Computed values

HSE06 + SOC predicts that holes in Ga5P3Se3 (Pmm2) has a thermoelectric power (TEP) at 300 K with doping of 1e+18 per cubic centimetre of 520 μV K⁻¹, a thermoelectric power (TEP) at 300 K with doping of 1e+19 per cubic centimetre of 322 μV K⁻¹, a thermoelectric power (TEP) at 300 K with doping of 1e+20 per cubic centimetre of 130 μV K⁻¹ and a thermoelectric power (TEP) at 300 K with doping of 1e+21 per cubic centimetre of 24 μV K⁻¹.
r2SCAN + SOC predicts that PRuS (P2₁/c, monoclinic) (remark: The undoped crystal's own electrons and holes change the coefficient by 10 μV/K or more up to 10¹⁸ per cm³ at 600 K and up to 10¹⁹ at 900 K, and the second set's often at heavier doping and lower temperature too. Those values hang on the gap, and on giving electrons and holes the same relaxation time. r2SCAN usually makes a gap too narrow. HSE06 gives these bands a gap of 1.23 eV) has an intrinsic S at 600 K of 132 μV K⁻¹ and an intrinsic S at 900 K of 85 μV K⁻¹.
r2SCAN gives MgO₇P₂Sr (P2₁/c, monoclinic) (at 300 K) a cutoff frequency for 50% of the phonon heat transport of 62 cm^-1 and a cutoff frequency for 90% of the phonon heat transport of 189 cm^-1.
r2SCAN + SOC predicts that holes in Sb4Te3Se3 (Cm) (remark: The undoped crystal's own electrons and holes change the coefficient by 10 μV/K or more up to 10¹⁸ per cm³ at 300 K, up to 10¹⁹ at 600 K and up to 10²⁰ at 900 K, and the second set's often at heavier doping and lower temperature too. Those values hang on the gap, and on giving electrons and holes the same relaxation time. r2SCAN usually makes a gap too narrow. HSE06 gives these bands a gap of 0.06 eV) has a maximum S²σ/τ at 300 K for abs(S) ≥ 100 μV/K of 19 ×10¹⁰ W/(m K² s).